First-principles data

Q: What does r²SCAN give for AuCu2MgSc4 (space group R-3m, No. 166)?
A: The absorption cross section per particle volume (C_abs/V) for a small sphere immersed in water, 400 to 700 nm is 23 μm²/μm³ and the absorption cross section per particle volume (C_abs/V) for a small sphere immersed in water, 700 to 1350 nm is 8.3 μm²/μm³.

Task: estimate the HSE06 result for C22H18CuLu2N2O18 (space group P-1, No. 2).
Answer: computed E_g (direct) 4.12 eV

Task: estimate the r2SCAN+SOC result for PdFeHf2 (space group P4/mmm, No. 123).
Answer: μ_orb of Fe (spins ∥ c) 0.020 Bohr magnetons and Fe orbital moment for magnetization along the a axis 0.028 Bohr magnetons

Q: What does r²SCAN give for Sr2RhSi3 (space group Fmmm)?
A: The elastic stiffness constant C44 is 31.2 GPa, the elastic stiffness constant C55 is 44.1 GPa and the elastic stiffness constant C66 is 31.8 GPa.

Q: What does r2SCAN+U give for Cu6CoO8 (space group Fm-3m)?
A: The CIE L* is 54, the CIELAB red-green coordinate a* is -10, the CIELAB b* is -8 and the C* (CIELAB color) is 13.

Task: estimate the r²SCAN result for Rh4Zr3Ge4 (space group Immm, No. 71).
Answer: minimum rhodium–germanium bond distance d_min 2.43 Å and minimum zirconium–germanium bond distance d_min 2.88 Å

Q: What does r²SCAN give for Sr2CuZn7 (space group P-4m2)?
A: The formation energy from the elements is -0.20 eV per atom.

Q: What does r2SCAN+U shifted to the HSE06 gap give for vanadium(III) fluoride (space group P21/c, No. 14)?
A: The direct absorption edge (α = 1 μm⁻¹) is 3.18 eV, the computed absorption threshold measured from the band-gap energy is 0.30 eV, the direct absorption edge (α = 10 μm⁻¹) is 3.29 eV, the 589 nm absorption coefficient due to k-conserving transitions is 0.00 per μm and the theoretical maximum power conversion efficiency of a 0.5 μm thick solar cell from direct absorption is 3.0 %.

Task: estimate the r²SCAN result for strontium magnesium pyrophosphate (space group P21/c, No. 14).
Answer: ratio of bulk modulus to shear modulus 1.59, longitudinal elastic wave velocity (v_l) 6.08 km s⁻¹, transverse elastic wave velocity v_t 3.56 km s⁻¹, average sound speed v_avg 3.95 km s⁻¹, T_Debye 503 K and minimum lattice thermal conductivity κ_min 1.3 W/(m K)

Task: estimate the r²SCAN result for Al4Pt2Sc (space group Pnma, No. 62).
Answer: unscreened Drude plasma energy 4.11 eV, smallest principal value of unscreened ħω_p 2.10 eV, lowest bulk plasmon energy 17.73 eV, Q_LSP (−ε′/ε″) at 633 nm 0.15, solar absorptance at zero transmittance 40 % and T_vis of a 10 nm film 28 %

Q: What does r²SCAN give for tellurium dioxide (space group Ima2, No. 46)?
A: The elastic stiffness constant C11 is 176 GPa, the elastic stiffness constant C12 is 2.4 GPa, the elastic stiffness constant C13 is 15.4 GPa, the elastic stiffness constant C22 is 85.3 GPa, the elastic stiffness constant C23 is 6.4 GPa and the elastic stiffness constant C33 is 42.2 GPa.

Task: estimate the r2SCAN shifted to the HSE06 gap result for Na2ReH9 (space group Pnma).
Answer: a-axis refractive index at 589 nm 1.84, refractive index at 589 nm for light polarized along b 1.82 and refractive index at 589 nm for light polarized along c 1.83